Calculated properties

rock-salt BaSe in Fm-3m; r2SCAN; melting point: 2295 K; vs experimental value: melting point = 2053 K (phase diagram)